Computed values

ZnO in P42/mnm was studied in GLLB-SC, where its calculated band gap equals 2.29 eV. Experimentally, ZnO (hexagonal) has a band gap of 3.3 eV (4 K, direct).

Within r2SCAN meta-GGA, rhombohedral InGaC3N6 in R3c, rhombohedral is found to have a hole mass (harmonic mean over directions) of 2.004 m_e.

BaSnZr2O6 in Pmm2 was studied in SevenNet-0 (machine-learned potential) (remark: without LO-TO splitting), where its highest zone-center phonon equals 637 cm⁻¹.

Within PET-OMat-S (machine-learned potential), trigonal Sr3SiSe in P3m1, trigonal is found to have a formation energy of -0.76 eV per atom.

orthorhombic Pb4Sn2Sb2O13 in Imm2, orthorhombic was studied in GGA-PBEsol, where its volume equals 14.2 Å³ per atom.

rhombohedral Al5N2PAs2 in R3m, rhombohedral (-0.8% [0001] uniaxial strain) was studied in PET-OMAD-S (machine-learned potential), where its volume equals 16.8 Å³ per atom.

tetragonal Ba2CdGe2O7 in P-42_1m, tetragonal (with the lattice vectors of Ba2ZnGe2O7) was studied in r2SCAN meta-GGA, where its calculated smallest direct gap equals 3.691 eV.

trigonal TiRuNbN3 in P3m1, trigonal was studied in GGA-PBE, where its formation energy equals -0.69 eV per atom.

Within PET-OMat-S+D3(BJ) (machine-learned potential), cubic Ba2TiSnO6 in Fm-3m, cubic is found to have a volume of 13.6 Å³ per atom.

trigonal ordered W0.5Mo0.5N in P-3m1, trigonal (+3% equibiaxial strain in (11-20)) was studied in r2SCAN meta-GGA (remark: doubtful), where its energy relative to the unstrained cell equals 40.44 meV/atom.

triclinic AgTlSTe in P1, triclinic was studied in PET-OMat-S (machine-learned potential), where its formation energy equals -0.13 eV per atom.

trigonal ReSTe in P3m1, trigonal was studied in PBE+D3(BJ), where its density of states within about 0.4 eV of the Fermi level equals 0.708 states/eV per atom.